Simulation summary

At the optB88-vdW//r²SCAN+rVV10 level, the reaction [C6H6N]* + Mo(PhEt)2 → [C6H6N]Mo(PhEt)* + PhEt (Mo(PhEt)2 = bis(ethylbenzene)molybdenum) at a full inhibitor layer of aniline (bound by aniline + OH* → C6H6N* + H2O; 4.5 per nm²) on amorphous Al2O3 with 7.2 OH per nm² (1.11 nm² cell) (remark: not checked against measurements; crowded by its periodic images; from a constrained structure, not a true saddle; one patch of a glass that a learned potential made; the slab has a lower form) shows an activation energy from the adsorbed state of 4.25 eV.

According to transition-state theory on optB88-vdW//r²SCAN+rVV10 (no better than guessing on published processes), the initial uptake of bis(cyclopentadienyl)dihydridomolybdenum after the inhibitor acetylacetone (enol) (100 Pa; a layer with a one-molecule gap in each cell wherever it stays) on bare Mo(110) vs. amorphous Si<sub>3</sub>N<sub>4</sub>, NH<sub>2</sub> and NH densities 4.3 and 4.3 nm⁻² (10 Pa precursor partial pressure) (remark: r2SCAN+rVV10 missed its lab check on sticking probabilities; first steps on ideal surfaces, not a film's selectivity; one patch of a glass that a learned potential made; the slab has a lower form; this approach missed its lab check on selectivity; uptake on Mo(110) may be too high) has a decadic logarithm of the uptake rate ratio r(Mo(110))/r(Si<sub>3</sub>N<sub>4</sub>) at 150 °C of 13.3, a decadic logarithm of the uptake rate ratio r(Mo(110))/r(Si<sub>3</sub>N<sub>4</sub>) at 250 °C of 10.8 and a decadic logarithm of the uptake rate ratio r(Mo(110))/r(Si<sub>3</sub>N<sub>4</sub>) at 350 °C of 9.2.

At the r²SCAN+rVV10 level, HNMe2 adsorbed on bare GaN(10-10) (undissociated, 1.01 molecules/nm²) shows a net Bader charge of the adsorbate of 0.10 e and a ΔE<sub>vac</sub> on adsorption of -1.04 eV.

According to HSE06-D3(BJ)//r²SCAN+rVV10, the reaction Co* + 2 Hhfac(g) → Co vacancy holding 2 H + Co(hfac)2(g) at a top Co atom (originally bonded to 5 O) on clean (100) surface of CoO (in-plane supercell area: 1.42 nm2) (remark: r2SCAN+rVV10 missed its lab check on which materials etch; a structure isn't fully relaxed; another spin state is close in energy) has an overall reaction energy per atom removed of -0.41 eV.

According to r²SCAN on r²SCAN+rVV10 geometries, a Cl atom (bonded to Si; one of 2 alike) of intact adsorbed SiCl4 on (0001) surface of β-Si<sub>3</sub>N<sub>4</sub> with NH<sub>2</sub> and NH coverages of 6.0 and 6.0 nm⁻² (surface coverage 0.67 nm⁻²) has a ground-state QTAIM charge of Cl of -0.74 e, a net Bader charge of the core-ionized chlorine atom, core-hole charge included of 0.02 e, an adsorbate's uptake of Bader electrons in response to core ionisation (overstates the charge transfer) of 0.12 and a full span of initial-state Cl 2p3/2 XPS shifts within the set of like atoms (highest − lowest) of 0.06 eV.

At the r²SCAN+rVV10 level, the reaction AlCl2* + F* + HCl(g) → AlCl3* + HF(g) at the added Al atom (originally bonded to 5 F) on α-AlF<sub>3</sub>(01-12) with a single AlF<sub>3</sub> ad-unit (in-plane supercell area: 1.92 nm2) (remark: not checked against measurements; a state may be metastable) shows a reaction energy of the ligand's uptake of 0.53 eV.

At the r2SCAN level, an O atom (bonded to 2 In and 2 Zn; 2.65 Å from the defect) at an O vacancy holding two H (charge 0; as two H on metals; the missing O was bonded to 4 Zn; nearest metals Zn at 1.9 Å, Zn at 2.0 Å, Zn at 2.1 Å, Zn at 2.1 Å and Zn at 3.7 Å) in non-crystalline In–Ga–Zn oxide with [In]:[Ga]:[Zn] = 1:1:4 (remark: not checked against measurements; a learned potential made the glass; includes a lasting rearrangement of the glass; with the core hole its sign may differ) shows an initial-state O 1s core-level binding energy shift relative to the O average in the defect-free film of -0.30 eV and an initial-state O 1s core-level shift (CLS) from the same atom's binding energy in the pristine structure of -0.44 eV.

According to r²SCAN ΔSCF on r²SCAN+rVV10 geometries, a surface W atom (bonded to 10 W, and to O of the adsorbate; level with the adsorbate-free surface's top heavy atom; one of 4 alike) beside reacted H2O2 (split into 2 × OH (on W)) on bare W(110) (coverage 0.88 per nm²) (remark: its lab check passed, but had no case like this; other products may be lower) has a W 4f7/2 binding energy (referenced to the Fermi level, calibrated to one measured line) of 31.27 eV, a W 4f7/2 core-level shift with respect to the substrate line of -0.12 eV, an initial-state contribution to the W 4f7/2 core-level shift relative to the substrate peak of 0.05 eV and a final-state component of the W 4f7/2 CLS (referenced to the substrate line) of -0.17 eV.

At the r²SCAN+rVV10 level, the etch step (*Ge)(*GeH)2GeH + HF(g) + NH3(g) → (*Ge)(*GeH)2GeF + H2(g) + NH3(g) (HF replacing H, with NH3 as the proton's relay) on hydrogen-terminated germanium (110) with one Ge-H bond per top-layer atom (lateral cell size: 1.36 nm²) (remark: this method missed its lab check on barriers) shows an activation barrier relative to the adsorbed reactants of 1.33 eV, a transition-state energy minus the sum of the isolated reactant energies of 0.44 eV and a reverse barrier from the adsorbed products of 1.18 eV.

At the HISS level, a C dangling bond (backed by three Si, a C adatom on the hollow site) near the interface of SiO2 on the polar faces of 4H-SiC (model 4) (depth 0.4 Å from interface 1 into amorphous SiO<sub>2</sub>, 4H-SiC Si face (0001)) (remark: one site in one model; shallow levels aren't counted) shows a stable charge state in the p-type limit (E<sub>F</sub> at the top of the 4H-SiC valence band) of 1 e and an equilibrium charge state at E<sub>F</sub> = E<sub>C</sub> in 4H-SiC of -1 e.

At the ωB97X-D3(BJ) level, the transition state of the gas-phase reaction Si(CH3)3(NHSi(CH3)3) + cyclo[NHSiH2NHSiH2] → Si(CH3)3(cyclo[NSiH2NHSiH2]) + Si(CH3)3(NH2) (singlet path; second reactant: a molecular model of a silazane ring of two Si; surface modeled: silicon nitride) shows a length of the Si-N bond being cleaved of 1.89 angstrom, a MBO(Si–N) for the breaking bond of 0.77, a length of the H-N bond being cleaved of 1.60 angstrom, a MBO(H–N) for the breaking bond of 0.20, a Si-N distance (forming bond) of 2.37 angstrom and a Mayer bond order of the forming Si-N bond of 0.39.

According to r²SCAN+rVV10, GaN in the flat-layer P6_3/mmc-type hexagonal structure (planarity imposed), 4.17% of cation sites occupied by B (lattice-matched in plane to wurtzite (0001), biaxially strained by +1%, one SQS supercell (Ga<sub>46</sub>B<sub>2</sub>N<sub>48</sub>)) has a mean q<sub>B</sub>(Ga) of 1.70 e, a mean q<sub>B</sub>(B) of 2.28 e and a mean q<sub>B</sub>(N) of -1.72 e.